At the r2SCAN+rVV10 level, SmHCl$_{2}$ (space group R3m) shows a hole mass (in the ab plane) of 1.9 m_e and a hole mass (along c) of 1.4 m_e.
According to r2SCAN, CsY(CO$_{3}$)$_{2}$ (space group C2/c) has a hole mass (at 15° from [101]) of 1.8 m_e, a hole mass (along b) of 4.1 m_e and a hole mass (at 2° from [10−1]) of 17 m_e.
According to r2SCAN+rVV10, C$_{9}$H$_{14}$Br$_{2}$O$_{2}$ (space group P-1) has a hole mass (at 9° from the normal to the ab plane) of 8.9 m_e, a hole mass (at 20° from the normal to the ac plane) of 18 m_e and a hole mass (at 15° from a) of 39 m_e.
At the r2SCAN+rVV10 level, BaHgSnS$_{4}$ (space group Pnn2) shows a hole mass (along a) of 1.2 m_e, a hole mass (along c) of 2.0 m_e and a hole mass (along b) of 3.8 m_e.
At the r2SCAN level, SrPuRuO$_{6}$ (space group P-31c) shows a hole mass (in the ab plane) of 23 m_e and a hole mass (along c) of 39 m_e.
At the r2SCAN+rVV10 level, Tl3La2UTe6 (space group C2/m) shows a hole mass (at 4° from a) of 13 m_e, a hole mass (along b) of 16 m_e and a hole mass (at 4° from the normal to the ab plane) of 35 m_e.
According to r2SCAN, sodium tetrachloropalladate (space group P4/ncc) has a hole mass (along c) of 0.82 m_e.
According to r2SCAN+rVV10, LuAgP$_{2}$S$_{6}$ (space group P-31c) has a hole mass (in the ab plane) of 3.0 m_e and a hole mass (along c) of 3.4 m_e.
At the r2SCAN+rVV10 level, C10H17O2PS (space group C2) shows a hole mass (along [101]) of 6.3 m_e and a hole mass (along b) of 13 m_e.
According to r2SCAN+rVV10, Rb2CdSbH (space group P21/m) has a hole mass (along b) of 1.0 m_e, a hole mass (along c) of 2.4 m_e and a hole mass (normal to the bc plane) of 38 m_e.
At the r2SCAN+rVV10 level, Ba$_{2}$CdBr$_{6}$ (space group P2$_{1}$/c) shows a hole mass (at 6° from c) of 3.2 m_e, a hole mass (at 6° from the normal to the bc plane) of 5.9 m_e and a hole mass (along b) of 9.2 m_e.
At the r2SCAN level, AlSnAsO$_{6}$ (space group P-31c) shows a hole mass (in the ab plane) of 14 m_e and a hole mass (along c) of 1.4 m_e.
According to r2SCAN, FrSm(SeO$_{4}$)$_{2}$ (space group P-3) has a hole mass (in the ab plane) of 7.2 m_e and a hole mass (along c) of 12 m_e.
At the r2SCAN+U level, Cr$_{4}$O(PO$_{4}$)$_{2}$ (space group P2$_{1}$/c) shows a hole mass (at 13° from [10−1]) of 22 m_e and a hole mass (at 10° from [101]) of 47 m_e.
At the r2SCAN+U level, SrCr$_{2}$O$_{4}$ (space group P2$_{1}$/m) shows a hole mass (along b) of 2.5 m_e, a hole mass (along a) of 4.1 m_e and a hole mass (normal to the ab plane) of 48 m_e.
According to r2SCAN, Pb$_{2}$ZnPuO$_{8}$ (space group C2/m) has a hole mass (along b) of 1.6 m_e, a hole mass (at 3° from c) of 3.2 m_e and a hole mass (at 3° from the normal to the bc plane) of 10 m_e.
At the r2SCAN+U+rVV10 level, K$_{2}$LiMnCl$_{5}$ (space group Cmc2$_{1}$) shows a hole mass (along c) of 4.4 m_e, a hole mass (along b) of 20 m_e and a hole mass (along a) of 20 m_e.
At the r2SCAN+rVV10 level, Na3InSb2 (space group P21/c) shows a hole mass (along b) of 0.19 m_e, a hole mass (at 20° from a) of 0.81 m_e and a hole mass (at 10° from [101]) of 2.2 m_e.
At the r2SCAN+rVV10 level, In$_{2}$TaBr$_{8}$ (space group P-1) shows a hole mass (along [011]) of 0.38 m_e and a hole mass (at 11° from the normal to the bc plane) of 11 m_e.
At the r2SCAN+rVV10 level, KMgRhCl$_{6}$ (space group P312) shows a hole mass (in the ab plane) of 11 m_e and a hole mass (along c) of 8.2 m_e.
At the r2SCAN+rVV10 level, C$_{28}$H$_{24}$HgN$_{2}$O$_{2}$S$_{2}$ (space group P-1) shows a hole mass (at 4° from a) of 4.9 m_e and a hole mass (at 8° from b) of 14 m_e.
At the r2SCAN level, Li$_{2}$PmCoH$_{8}$ (space group P-3m1) shows a hole mass (in the ab plane) of 0.22 m_e and a hole mass (along c) of 4.5 m_e.
According to r2SCAN+rVV10, Li$_{2}$BaBr$_{4}$ (space group I-42d) has a hole mass (in the ab plane) of 6.6 m_e and a hole mass (along c) of 1.9 m_e.
At the r2SCAN level, YP$_{7}$ (space group P2$_{1}$/c) shows a hole mass (at 7° from c) of 0.50 m_e, a hole mass (at 7° from the normal to the bc plane) of 0.85 m_e and a hole mass (along b) of 2.4 m_e.
At the r2SCAN+rVV10 level, DyAgTe$_{2}$ (space group P-42$_{1}$m) shows a hole mass (in the ab plane) of 0.50 m_e and a hole mass (along c) of 0.36 m_e.
According to r2SCAN+rVV10, K$_{2}$NaBP$_{2}$ (space group C2/m) has a hole mass (along b) of 0.76 m_e, a hole mass (at 12° from the normal to the bc plane) of 4.3 m_e and a hole mass (at 12° from c) of 12 m_e.
According to r2SCAN+U, K$_{3}$Sc$_{3}$MoO$_{8}$ (space group C2/m) has a hole mass (at 3° from a) of 28 m_e and a hole mass (along b) of 32 m_e.
According to r2SCAN+U+rVV10, CrP$_{5}$O$_{15}$ (space group P2$_{1}$/m) has a hole mass (along [10−1]) of 3.2 m_e and a hole mass (at 27° from the normal to the bc plane) of 26 m_e.
At the r2SCAN+rVV10 level, HgFeCl$_{14}$ (space group C2) shows a hole mass (at 8° from c) of 1.4 m_e, a hole mass (at 8° from the normal to the bc plane) of 9.9 m_e and a hole mass (along b) of 11 m_e.
According to r2SCAN+rVV10, Nd3CuSnSe7 (space group P63) has a hole mass (in the ab plane) of 0.70 m_e and a hole mass (along c) of 3.5 m_e.
According to r2SCAN+rVV10, RbCeCdSe$_{3}$ (space group Cmcm) has a hole mass (along a) of 30 m_e.
According to r2SCAN, Li2B10H10 (space group P6422) has a hole mass (along c) of 22 m_e.